Calculations on a 2D sheet of monoclinic HfPt$_{2}$S$_{2}$Se$_{4}$ (C2/m, #12) (2 layers) with HSE06+D3 yield an electron affinity of 4.4 eV. Calculations on a (100)-oriented film of AgZnVO$_{4}$ (about 8 Å thick) with DFT (PBEsol) yield an electron affinity of 4.8 eV. With DFT (PBEsol), we obtain for N substituting for O in a sheet of MoTlOCl4 (1 in 4) an electron affinity of 5.9 eV. Calculations on a 2D sheet of orthorhombic PuI$_{3}$ (Cmcm, #63) (1 layer) with LDA+U+SOC yield an electron affinity of 4.8 eV. With DFT-LDA, we obtain for a 2D sheet of Ge$_{2}$O$_{3}$ an electron affinity of 2.3 eV. With DFT-LDA, we obtain for a 2D sheet of BiSb$_{3}$SeTe$_{5}$ (remark: doubtful) an electron affinity of 4.5 eV. Calculations on a 2D sheet of rhombohedral SnZrO$_{3}$ (R$\bar{3}$, #148) (1 layer) with DFT (r2SCAN) yield an electron affinity of 2.4 eV. With DFT (PBEsol), we obtain for orthorhombic TlGeI$_{3}$ (010) (Pnma, #62) (6.5 Å film) an electron affinity of 3.9 eV. Calculations on the (100) surface of Pb4SnTe5 (Immm) (6.8 Å film) with DFT (r2SCAN) yield an electron affinity of 4.2 eV. With mBEEF, we obtain for orthorhombic MgZnS$_{2}$ (001) (Pnma, #62) (13.7 Å film) an electron affinity of 3.2 eV. With HSE03, we obtain for a 2D sheet of monoclinic HfPtS$_{3}$Se (Pm, #6) (2 layers) (remark: doubtful) an electron affinity of 5.3 eV. With HLE16, we obtain for a (100) film of BaMgAsF (about 11 Å thick (on the ordered crystal's own axes), with Bi for the outermost As) an electron affinity of 2.8 eV. Calculations on a freestanding sheet of monoclinic VPtSe4 (C2/m) (1-layer) with BEEF-vdW (remark: doubtful: the cells may differ in a second way, such as a distortion that only some of them made, so their differences needn't come from the stated change) yield an electron affinity of 4.9 eV. With r²SCAN+D3(BJ)-ATM, we obtain for hexagonal CaCdPH (11$\bar{2}$0) (P6$_{3}$mc, #186) (10.5 Å film) an electron affinity of 2.8 eV. Calculations on a 2D sheet of triclinic NbSe$_{2}$IBr (P$\bar{1}$, #2) (2 layers) with r²SCAN-L yield an electron affinity of 4.1 eV. Calculations on a 2D sheet of monoclinic Mn$_{2}$CoO$_{6}$ (C2/m, #12) (1 layer) with HSEsol (remark: not the ground state) yield an electron affinity of 6.9 eV. With HSEsol, we obtain for triclinic CdGe$_{2}$O$_{5}$ (100) (P$\bar{1}$, #2) (9.7 Å film) an electron affinity of 4.6 eV. With DFT (r2SCAN), we obtain for orthorhombic YScInN$_{3}$ (010) (Pmmn, #59) (9.4 Å film) an electron affinity of 2.3 eV. Calculations on rhombohedral Na$_{4}$AgCl$_{5}$ (11$\bar{2}$0) (R$\bar{3}$m, #166) (7.9 Å film) with TASK yield an electron affinity of 0.7 eV. With hybrid DFT (HSE06), we obtain for orthorhombic NaNpCO$_{5}$ (100) (Pmn2$_{1}$, #31) (4.9 Å film) an electron affinity of 2.0 eV. With hybrid DFT (HSE06), we obtain for monoclinic Sc$_{2}$Ga$_{3}$AlN$_{6}$ (100) (C2/m, #12) (4.5 Å film) an electron affinity of 2.6 eV. Calculations on tetragonal Cs$_{4}$Cl$_{3}$Br (100) (I4/mmm, #139) (10.5 Å film) with HLE17 yield an electron affinity of 1.2 eV. With DFT-LDA, we obtain for orthorhombic In$_{2}$Ga$_{3}$AsSb$_{4}$ (010) (Imm2, #44) (4.4 Å film) an electron affinity of 4.3 eV. Calculations on the (11-20) surface of Cd2ZnSSe2 (P3m1) (10.3 Å film) with DFT (PBEsol) yield an electron affinity of 4.3 eV.